Compound & Space group & System & Theory & Result \\
\hline
CuScS$_2$ & P3m1 & - & HSE & net magnetization 0.00 μB per atom \\
FeRu3O8 & Immm & - & r²SCAN & net magnetization 0.19 μB per atom \\
Zr$_2$Ti$_3$Os & R-3m & - & r²SCAN & computed E$_{gap}$ 0.00 eV \\
Ca12Bi7Ge12AsO48 & R-3 & - & r2SCANh & net magnetization 0.00 μB per atom \\
HfCrSi & Pnma & - & r²SCAN & compression modulus 134 GPa \\
CsErZnO$_3$ & Cmcm & - & r²SCAN & V/N 17.8 Å³/atom \\
Li$_2$SbF$_5$ & Cm & - & r²SCAN & computed E$_{gap}$ 5.69 eV \\
Ba$_8$Ca$_8$CrMo$_7$F$_{56}$ & P1 & - & r2SCAN+U & crystal density 4.45 g/cm³; energy above the lowest-energy combination of other phases 28 meV/atom \\
Sr$_2$Bi$_2$O$_2$Te$_3$ & C2/m & - & an optimally tuned hybrid (PBE-based) & optimally tuned α$_{SR}$ 26.9 %; Wannier spread Ω of the orbital used for tuning 3.56 Å² \\
cryolite-type Na$_3$CuF$_6$ & P2$_1$/c & (100)-oriented surface & r2SCAN+U+rVV10 & surface energy γ 0.66 J/m² \\
GaSi$_{28}$C$_3$ & I-43m & - & B3LYP & V/N 18.5 Å³/atom \\
BaIrIn2 & Cmcm & - & r²SCAN & compression modulus 51 GPa \\